{"compound": "AlN", "system": "complex of Mg at the Al position and Ti at the Al position (Mg_Al–Ti_Al), charge -1, spin 1/2, about Cs symmetry, nucleus: Al with 4 N at 1.85 to 1.89 Å, 3.03 Å from the atom with the most spin, mean of 2 alike", "method": "r2SCAN on HSE06 geometries", "remark": "the isotropic part lacks core polarization", "isotropic hyperfine parameter a for ²⁷Al [MHz]": 16.4, "²⁷Al dipolar hyperfine coupling b (A_∥ = a_iso + 2b) [MHz]": 0.71}
{"compound": "θ-Al2O3", "space_group": "C2/m", "system": "Hf on Al's site next to a vacancy of O, charge 0, spin 1/2, on the Al site with 6 O at a mean 1.93 Å and the O site with 3 Al at a mean 1.79 Å, about Cs symmetry, nucleus: Al with 3 O at 1.78 to 1.83 Å, 2.86 Å from the atom with the most spin, mean of 2 alike", "method": "hybrid DFT (HSE06)", "remark": "the isotropic part lacks core polarization", "isotropic hyperfine parameter a for ²⁷Al [MHz]": 203, "²⁷Al dipolar hyperfine coupling b (A_∥ = a_iso + 2b) [MHz]": 15.0}